Simulation summary

* Pd₂P (Cmc2₁, no. 36), Te_P center (9-fold site), dopant: Te, 12.5%: HISS near-Fermi-level density of states (DOS, window half-width ≈ 0.4 eV) 0.224 states/eV per atom
* LaRh₂Si₂N (I4/mmm, no. 139), (100) surface, film thickness 6.0 Å: HSE12s vacuum work function 3.85 eV
* Sc₄ZrN₄ (I4/m, no. 87), Bi_Sc center, sublattice concentration 1/16: r²SCAN near-Fermi-level density of states (DOS, window half-width ≈ 0.4 eV) 0.348 states/eV per atom
* hexagonal Pd₂Ge: MS-B86bl near-Fermi-level density of states (DOS, window half-width ≈ 0.4 eV) 0.243 states/eV per atom
* titanium monophosphide (I4₁md, no. 109): r²SCAN net magnetic moment μ 0.37 Bohr magnetons per atom
* V₂WMo₂ (R3̄m, no. 166), (101̄1) surface, film thickness 7.2 Å: PBEsol near-Fermi-level density of states (DOS, window half-width ≈ 0.2 eV) 1.129 states/eV per atom
* ZrTi₂Ir₂RhIn₃ (Amm2, no. 38): PET-MAD-S 1.6 (machine-learned potential) shear sound speed (polycrystalline) 2.204 km s⁻¹, Debye characteristic temperature from elastic data 283.4 K
* In₃GaSeS₃ (Pm, no. 6): HSE06 calculated maximum gap around the Fermi energy 2.511 eV, calculated energy of the lowest unoccupied state relative to the highest occupied state 2.511 eV
* Y₂Pt₆Al (C2/m, no. 12), (001) surface, film thickness 6.0 Å: optB88-vdW (remark: doubtful: it includes the strain energy of another functional's geometry) surface energy σ 1.08 J/m2
* Y₂RhSi₂ (C2/m, no. 12), (010) surface, film thickness 8.3 Å: PBEsol near-Fermi-level density of states (DOS, window half-width ≈ 0.2 eV) 0.777 states/eV per atom
* LiNbOsSn (F4̄3m, no. 216), (110) surface, film thickness 6.7 Å: PBEsol vacuum work function 4.11 eV
* La5Sn2O12 (C2/m): r²SCAN cell length a 13.10 Å, cell length b 6.215 Å, lattice parameter c 7.753 Å
* EuAl₂Ge₂ (P3̄m1, no. 164): r²SCAN calculated E_gap 0.00 eV
* NaCd₂InS₄ (I4̄2m, no. 121), (100) surface, film thickness 15.1 Å: r²SCAN electron affinity 4.41 eV
* Pt₂CuGa (I4/mmm, no. 139), (100) surface, film thickness 9.9 Å: HISS+SOC (remark: doubtful) near-Fermi-level density of states (DOS, window half-width ≈ 0.2 eV) 0.254 states/eV per atom
* Ti₃Nb₃Ta₂C₆ (Pm, no. 6): r²SCAN+SOC (remark: doubtful: it includes the strain energy of another functional's geometry) ΔEf -0.79 eV/atom
* Pb₃Zr₂SnO₉ (Cm, no. 8): MACE-MPA-0 (machine-learned potential) V/N 15.0 Å3/atom
* In₄Se₃S (P6̄m2, no. 187), As_Se center (site 2 of 3), sublattice concentration 1/18: HSE06+D3(BJ) (remark: doubtful) M_tot per cell 1 μ_B
* Zn₇Se₆Te (Imm2, no. 44), neutral Cuᵢ center, 28-atom supercell: HSE06 calculated maximum gap around the Fermi energy 1.589 eV, calculated energy of the lowest unoccupied state relative to the highest occupied state 0.000 eV
* Cu₄Zn₂Si₂TeSe₇ (P1, no. 1), near pair: r²SCAN+rVV10+SOC (remark: doubtful: it includes the strain energy of another functional's geometry) binding energy Eb of the defect pair (negative for attraction) 0.134 eV
* Ba₂Cd₂As₃ (C2/m, no. 12), neutral V_As center (8-fold site), 42-atom supercell, elemental reference states: SOGGA11 (remark: doubtful: it includes the strain energy of another functional's geometry) formation energy E_f 1.40 eV
* stannite Ag₂CdGeSe₄, Mg_Ag center, sublattice concentration 1/8: r²SCAN calculated maximum gap around the Fermi energy 0.206 eV, calculated energy of the lowest unoccupied state relative to the highest occupied state 0.000 eV
* Ba2NiGe (R3m): PET-OMat-S (machine-learned potential) V/N 37.2 Å3/atom
* hexagonal hafnium diboride, Rh_Hf center, sublattice concentration 1/8: MGGAC near-Fermi-level density of states (DOS, window half-width ≈ 0.4 eV) 0.200 states/eV per atom
* CrNi3 (P4/mmm), Co substituting for Ni (next to 12 Ni), 1 in 27: PBEsol (remark: doubtful) M_tot per cell 5.589 μ_B
* LaIr₂GeSi (I4mm, no. 107): r²SCAN+SOC near-Fermi-level density of states (DOS, window half-width ≈ 0.2 eV) 0.327 states/eV per atom
* Cd2Si2P3As (C2): M11-L calculated E_gap 1.79 eV
* 2H-barium nickelate (P6₃/mmc, no. 194), Ti_Ni center, sublattice concentration 1/6: vdW-DF-cx substitutional energy -6.73 eV
* delta-AuSn (P6₃/mmc, no. 194), Ni_Au center, sublattice concentration 1/16: r²SCAN substitutional energy -0.01 eV
* Mn₂FeCo (I4̄m2, no. 119), (100) surface, film thickness 3.5 Å: SevenNet-0 (machine-learned potential) surface energy σ 1.94 J/m2
* NiAs-type titanium monoselenide (P6₃/mmc, no. 194), Zr_Ti center, sublattice concentration 1/18: r²SCAN near-Fermi-level density of states (DOS, window half-width ≈ 0.4 eV) 0.665 states/eV per atom
* Zr₅Te₆ (P3̄m1, no. 164): r²SCAN ΔEf -1.04 eV/atom